[hybrid DFT (HSE06)] monoclinic zirconium dioxide (P2_1/c), Si substituting for Zr next to Ta substituting for Zr, lowest-energy configuration for each charge state (remark: not checked against measurements): relaxation volume (charge +1, Fermi level at the valence band top) = -5.4 Å³, relaxation volume (charge +1, Fermi level at the conduction band bottom) = -5.9 Å³, slope of the formation energy with tensile biaxial strain in the (001) plane (charge +1, Fermi level at the valence band top) = 161 meV/%, slope of the formation energy with tensile strain under uniaxial stress along [100] (charge +1, Fermi level at the valence band top) = 27 meV/%
[rev-vdW-DF2] reaction Al(iPr-amd)(C2H5)2* → Al(C2H5)2* + iPr-amd* on Al/Cu-terminated θ-CuAl2(101), iPr-amd: N,N'-diisopropylacetamidinate (remark: this method puts whole depositions too far uphill): reaction energy (each species adsorbed separately) = -0.04 eV
[transition-state theory on HSE06-D3(BJ)//r2SCAN+rVV10] Ge(100)-(2×1) slab, one SH plus one H per dimer, every SH on the same row side, etch step (*Ge)2(*GeH)Ge(SH) + H2O(g) → (*Ge)2(*GeH)Ge(OH) + H2S(g) (H2O replacing SH), the site Ge atom begins bonded to S at 2.26 Å and to Ge at 2.45, 2.46, 2.50 Å, 1.28 nm² lateral cell (remark: r2SCAN+rVV10 missed its lab check on barriers): log10 of the rate of crossing the barrier in s⁻¹ (from the gas at 1 Torr, per free site, 25 °C) = -12.8, log10 of the rate of crossing the barrier in s⁻¹ (from the gas at 1 Torr, per free site, 250 °C) = -6.5, log10 of the rate of crossing the barrier in s⁻¹ (from the gas at 1 Torr, per free site, 600 °C) = -3.1, log10 of the rate constant of crossing the barrier in s⁻¹ (from the adsorbed state, 25 °C) = -8.8, log10 of the rate constant of crossing the barrier in s⁻¹ (from the adsorbed state, 250 °C) = 0.0, log10 of the rate constant of crossing the barrier in s⁻¹ (from the adsorbed state, 600 °C) = 4.6
[HISS] As vacancy in the interfacial region between Al2O3 and the Ga-terminated GaAs(001) substrate, 1.7 Å inside GaAs from interface 1, the cation-terminated top GaAs (001) surface capped by Al2O3 (remark: one site in one model; the defect moves or rebonds away from this site; includes a wider rearrangement of the stack; the same calculation in HSE06 missed its lab check): transition level above valence band of GaAs (-1/-3) = 1.22 eV
[DFT (r2SCAN)] amorphous In-Zn mixed oxide with a molar In-to-Zn ratio of 2:1, In atom (neighbours O at 2.10, 2.20, 2.25, 2.27 and 2.42 Å; H at 1.80 Å; nearest metal In at 3.02 Å; 1.8 Å from the defect) at interstitial H (charge -1; as H on metal; nearest metals In at 1.8 Å, In at 1.9 Å, Zn at 2.9 Å, In at 3.0 Å and In at 3.2 Å) (remark: not checked against measurements; a learned potential made the glass; usually not the lowest form at this charge; without the cell's charged background, about 0.2 eV higher per unit of positive charge; with the core hole its sign may differ): initial-state In 1s binding-energy shift (relative to its element's mean in the defect-free film) = 0.34 eV, initial-state In 1s binding-energy shift (relative to the same atom without the defect) = -0.02 eV
[binary-encounter-Bethe (BEB) theory on G0W0 levels//ωB97X-D3(BJ)] gaseous [MgBr2]2, name: magnesium dibromide dimer (remark: not checked against measurements): electron energy at the peak of the ionization cross section = 58 eV
[PBEsol on r2SCAN geometries] tetragonal IrO2 (iridium dioxide) (P4_2/mnm), Sb impurity, chemical potentials bounded by the elemental phases or spontaneous vacancy formation, competing compounds not considered (remark: the same calculation in r2SCAN missed its lab check; this route is in doubt): equilibrium activation energy of diffusion by Ir vacancies, from its most stable site (Ir-rich) = 7.52 eV, equilibrium activation energy of diffusion by Ir vacancies, from its most stable site (O-rich) = 4.87 eV
[rev-vdW-DF2//r2SCAN+rVV10] diamond(100)-(2×1), with one H on each dimer atom, after replacing 7.9 H per nm² by Cl, reaction H(surface) + HCl(g) → Cl(surface) + H2(g), surface unit cell of 1.01 nm² (remark: r2SCAN+rVV10 missed its lab check on metals): mean reaction energy (from zero up to this coverage) = 0.67 eV, mean reaction energy (from 4.0 per nm² up to this coverage) = 0.79 eV
[HSE06//r2SCAN+rVV10] GaN(10-10), with one NH2 on each top Ga and one H on each top N, 0.99 nm² cell: highest occupied level of the slab's upper half (relative to vacuum) = -5.94 eV, lowest unoccupied level of the slab's upper half (relative to vacuum) = -2.14 eV
[DFT-PBEsol] ZrSiO4 (I41/amd), Cl on O's site next to a vacancy of O, in the lowest form on its migration path (remark: not checked against measurements): relaxation volume (charge +1, Fermi level at the valence band top) = 5.0 Å³, relaxation volume (charge +1, Fermi level at the conduction band bottom) = 9.2 Å³
[HSE06 on r2SCAN geometries] amorphous In-Ga mixed oxide with a molar In-to-Ga ratio of 3:1, O atom (bonded to 4 In; 2.83 Å from the defect) at an O vacancy (charge 0; the missing O was bonded to 2 In and 2 Ga; nearest metals Ga at 1.5 Å, Ga at 1.7 Å, In at 2.5 Å, In at 2.7 Å and In at 3.6 Å) (remark: such values missed their lab check; a learned potential made the glass): quadrupole coupling C_Q of ¹⁷O = 1.59 MHz
[r2SCAN ΔSCF on r2SCAN+rVV10 geometries] chlorinated α-Al2O3(0001) surface with 5.1 nm⁻² terminal Cl and 5.1 nm⁻² bridging OH, surface O atom (bonded to 3 Al, and to Si of the adsorbate; 2.8 Å below the adsorbate-free surface's top heavy atom; one of 2 alike) beside the adsorbed product of the step O-H* + SiH2(NEt2)2 → O-SiH2(NEt2)* + HNEt2, at a coverage of 0.73/nm² (remark: its lab check passed, but had no case like this; the product may have lower forms): core-level O 1s binding energy (from the vacuum level of the adsorbate-free surface, calibrated to one measured line) = 538.48 eV, core-level O 1s binding-energy shift (relative to the substrate's own line) = 0.36 eV, initial-state part of the O 1s shift (relative to the substrate's own line) = 0.53 eV, final-state (screening) part of the O 1s shift (relative to the substrate's own line) = -0.17 eV
[r2SCAN+rVV10] α-cristobalite SiO2(101) with 4.9 single silanols per nm², band of the skeletal bend at N bonded to two C and Sn (mixed with the Sn-N stretch of N bonded to two C and Sn; skeletal bend at Sn bonded to three N and O; one mode per cell) at the reacting site after the step O-SiMe3* + Sn(NMe2)4 → O-Sn(NMe2)3* + SiMe3(NMe2) (earlier: SiMe3(NMe2) binds at O-H and loses NMe2 as HNMe2), 1.6 nm² cell (remark: not checked against measurements; the product may have lower forms): infrared intensity (per cell, field normal to the surface) = 0.0 km/mol
[r2SCAN+rVV10] bare Ru(0001), band of the antisymmetric C-H stretch of CH3 bonded to three Ru (4 modes per cell) at the reacting site before the step AlMe2* → AlMe* + Me* (earlier: AlMe3 monomer dissociates at its bond to Me), 1.0 nm² cell (remark: one Me had left the Al atom beforehand, which the equation doesn't show; other bonds also changed, which the equation doesn't show): mean length of the stretching bonds = 1.116 Å, Cartesian force constant between the bond's two atoms (along the bond) = 24.7 eV/Å²
[r2SCAN+rVV10] Cl-terminated Si(100)-(2×1) (one Cl per dimer atom), etch step ClF(g) → Cl (on the site's neighbour Si and a further Si) + F (on the site's own Si), with the surface's Si-Si parted, and Si-Cl formed (the first reaction of ClF near the Si-Si dimer bond of (*Si)2(*SiCl)SiCl), 1.18 nm² supercell (remark: not checked against measurements): adsorption energy before reaction (negative if bound) = -0.21 eV
[DFT (r2SCAN)] Cu (copper) (Fm-3m), ordered alloy with In substituting for 1 of 16 Cu atoms, charge-neutral Cu15In supercell (Im-3m): mean lattice constant a (of the host's cell) = 3.636 Å
[DFT (r2SCAN)] amorphous In-Ga-Zn oxide (In:Ga:Zn = 1:4:1), O atom (bonded to 2 Ga and 2 Zn; 2.68 Å from the defect) at an O vacancy holding two H (charge +2; as one H on metal and a hydroxyl; the missing O was bonded to 1 In, 1 Ga and 2 Zn; nearest metals Zn at 1.9 Å, Zn at 2.0 Å, Ga at 2.2 Å, In at 2.4 Å and Ga at 3.5 Å) (remark: not checked against measurements; a learned potential made the glass; the structure isn't a minimum in HSE06; without the cell's charged background, about 0.2 eV higher per unit of positive charge; with the core hole its sign may differ): initial-state O 1s binding-energy shift (relative to its element's mean in the defect-free film) = 0.34 eV, initial-state O 1s binding-energy shift (relative to the same atom without the defect) = 0.27 eV
[DD-r2SCAN] h-boron nitride (P6_3/mmc), B vacancy defect, total magnetic moment 1 μB for q = -2 and 0 μB for q = -3, metastable configuration at q = -2 (remark: an unsure charge correction): transition level above valence band (-2/-3) = 5.04 eV, transition level below conduction band (-2/-3) = 1.70 eV
[TASK on r2SCAN geometries] Zn-site-doped ZnTe (F-43m) with 5.6×10²⁰ Na atoms per cm³ (3.12% of that sublattice), neutral dopants in a periodic supercell, lattice constants fixed at the undoped r2SCAN+rVV10 values, without SOC (remark: the same calculation in HSE06 missed its lab check): rise of the absorption edge (undoped host with as many holes in rigid bands) = 0.281 eV, optical effective mass (undoped host with as many holes in rigid bands) = 0.518 m_e, unscreened plasma energy (undoped host with as many holes in rigid bands) = 1.22 eV
[HSE06 on r2SCAN+rVV10 geometries] wurtzite Zn0.67Mg0.33O doped with Zr (4.17% of cation sites), charge-compensated by cation vacancies (4.17% of cation sites), zero stress, single Zn28Mg16Zr2O48 SQS, homogeneous polarization switching via the nonpolar h-BN-like phase: calculated band gap (at the transition state) = 3.48 eV
[PBEsol on HSE06 geometries] wurtzite aluminum nitride, Hg substituting for Al, charge +1, spin 1, about Cs symmetry, nucleus: Al with 4 N at 1.88 to 1.90 Å, 1.9 Å from the atom with the most spin, mean of 2 alike: quadrupole coupling eQVzz/h of ²⁷Al = 4.16 MHz, net spin on the atom (in its Voronoi cell) = 0.001 electrons
[LAK on r2SCAN geometries] Al-site-doped AlAs (F-43m) with 3.4×10²⁰ Zn atoms per cm³ (1.56% of that sublattice), periodic dopants in the neutral charge state, lattice vectors of the r2SCAN-relaxed undoped host, spin-orbit effects omitted (remark: not checked against measurements): number of free holes per dopant = 1
[DFT (r2SCAN)] HfC (Fm-3m), Ta migration by the vacancy mechanism, on Hf's site, paired with a vacancy of Hf: Bader charge of Ta (in the lowest state) = 1.87 e, magnetic moment of Ta (in the lowest state) = 0 μB, relaxation volume (in the lowest state) = -0.9 Å³, shortest Ta-C distance (in the lowest state) = 2.09 Å
[HSE06 on r2SCAN+rVV10 geometries] wurtzite-type AlN with calcium substituted on 8.33% and hafnium on 8.33% of the cation sites, (0001) film, equibiaxial strain 0%, one SQS realization (Al40Ca4Hf4N48), lowest unconstrained path found for polarization switching in 48 f.u. (remark: not checked against measurements): switching barrier = 70.4 meV per formula unit
[r2SCAN+rVV10 on rev-vdW-DF2 geometries] pristine (111) facet of Rh, ordered monolayer of the carboxylic acid C9H18O2 (R-COOH → RCOO* + ½ H2, R = octyl), 4.6 molecules per square nanometre, with 2 in the computational cell (remark: this kind of calculation missed its lab check; such changes were mostly too negative): change in work function on coating = -1.58 eV
[r2SCAN+rVV10] vacuum-separated ZrO2 (001) slab containing 6 cation layers and constructed from the monoclinic structure (space group P21/c), 2×1 in-plane supercell, bare slab, 2 Ga replacing Zr plus 1 O vacancy in a 54 Å² cell, dopants in the topmost cation layer (remark: not checked against measurements; the k-mesh can miss a band edge): ionisation energy (face near the dopants) = 7.86 eV, ionisation energy (far face) = 7.89 eV, electron affinity (face near the dopants) = 3.83 eV, electron affinity (far face) = 3.86 eV, calculated band gap (counting any surface states) = 4.04 eV
[LAK on r2SCAN geometries] amorphous In-Zn mixed oxide with a molar In-to-Zn ratio of 1:1, Zn atom (bonded to 4 O at 1.93 to 2.06 Å), defect-free, melt-quenched sample 6 (remark: such values missed their lab check; a learned potential made the glass): quadrupole coupling C_Q of ⁶⁷Zn = 18.0 MHz
[LAK on r2SCAN geometries] amorphous Ga2O3, Ga atom (bonded to 4 O at 1.79 to 1.91 Å), defect-free, quenched sample 8 (remark: such values missed their lab check; a learned potential made the glass): quadrupole coupling C_Q of ⁷¹Ga = 20.2 MHz
[r2SCAN on a learned potential's geometries] an extra Br atom in amorphous TaN, mean over cells (remark: a learned potential made the glass): mean hop length along the easiest endless path = 1.0 Å
[ωB97X-V] gaseous Mo(CH3C(O)O)Cl4: dipole moment = 3.30 D
[binary-encounter-Bethe (BEB) theory on G0W0 levels//ωB97X-D3(BJ)] gaseous CCl2I2, name: dichlorodiiodomethane (remark: not checked against measurements): total electron-impact ionization cross section at 10 eV = 0.0844 Å², total electron-impact ionization cross section at 12 eV = 1.52 Å², total electron-impact ionization cross section at 15 eV = 4.66 Å², total electron-impact ionization cross section at 20 eV = 9.46 Å², total electron-impact ionization cross section at 30 eV = 15.3 Å², total electron-impact ionization cross section at 50 eV = 19.2 Å²
[DFT (r2SCAN)] additional Cl atom in a-TiN, in one cell, at the most stable site, with nearby atoms Ti 2.37, Ti 2.46, Ti 2.53, Ti 2.61, N 2.67, Ti 2.77 Å away, without zero-point energy (remark: not checked against measurements; the glass itself settled at a site, which makes this unsure; a most stable site has a host atom moved to another place, and a lower one may have been missed; a learned potential made the glass): solution energy at the most stable site (per atom, from Cl2 gas) = -1.65 eV